Crystal; Symmetry; System; Theory; Volume change [%]
O4TiZr; No. 166; at 20 GPa; r2SCAN; -6.483